orthorhombic GeH₃Cl [Cmc2₁, orthorhombic] | MS0 (remark: doubtful) | m_h* (harmonic average over directions): 1.706 mₑ
orthorhombic KHS [Pmm2, orthorhombic] | rSCAN (remark: doubtful) | m_h* (harmonic average over directions): 0.990 mₑ
monoclinic C₄H₄N₈O₂ [P2₁/c, monoclinic], +1.2% uniaxial strain parallel to [001] | rVV10 | m_h* (harmonic average over directions): 3.144 mₑ
monoclinic Sr₂BiSbO₄BrCl [Pm, monoclinic], pressure: 8 GPa | TPSS | m_h* (harmonic average over directions): 1.183 mₑ
Sc2GeO5 [C2/c], +1% uniaxial strain along [010] | SG4 (remark: doubtful) | m_h* (harmonic average over directions): 2.698 mₑ
rhombohedral MgCN₂ [R3̄m, rhombohedral], (112̄0) biaxial strain, ε = -0.5% | PBEsol | m_h* (harmonic average over directions): 1.163 mₑ | E(ε) − E(0): 0.562 meV per atom | avg. in-plane stress (+ = tension): -1.477 GPa
moganite (SiO2) [C2/c], +1.6% biaxial strain in the (010) plane, other dimensions held | r²SCAN (remark: doubtful) | m_h* (harmonic average over directions): 3.514 mₑ
cubic cesium scandium fluoride (Cs₃ScF₆) [Fm3̄m, cubic] | mTASK (remark: doubtful) | m_h* (harmonic average over directions): 1.576 mₑ
KBa2BiO5 [Immm] | r²SCAN (remark: doubtful) | m_h* (harmonic average over directions): 1.856 mₑ
rhombohedral cadmium sulfide (CdS) [R3m, rhombohedral] | r²SCAN | m_h* (harmonic average over directions): 0.380 mₑ; vs lab value: CdS (P63mc): hole mass = 0.8 m_e (density-of-states)
triclinic hafnium zirconium palladium sulfide (HfZrPdS₆) [P1, triclinic], (010) biaxial strain, ε = +1% | r2SCAN+D3(BJ) | m_h* (harmonic average over directions): 0.678 mₑ | E(ε) − E(0): 2.045 meV per atom | avg. in-plane stress (+ = tension): 1.550 GPa
monoclinic C₁₄H₈S₂ [P2₁/c, monoclinic], lattice fixed to that of C₁₄H₈Se₂ | r2SCAN+D3(BJ) (remark: doubtful) | m_h* (harmonic average over directions): 3.037 mₑ
rosiaite-type PbSb₂O₆, +1.5% [11̄00] uniaxial strain, lateral dimensions fixed | LDA | m_h* (harmonic average over directions): 0.723 mₑ | E(ε) − E(0): 2.301 meV per atom | σ (uniaxial, tension positive): 3.335 GPa
monoclinic Li₈TeSe₃O₁₆ [P2, monoclinic] | LDA (remark: doubtful) | m_h* (harmonic average over directions): 3.143 mₑ
PbLaPSe [R3m] | LAK | m_h* (harmonic average over directions): 0.361 mₑ
monoclinic POF [P2₁, monoclinic] | GLLB-SC | m_h* (harmonic average over directions): 1.371 mₑ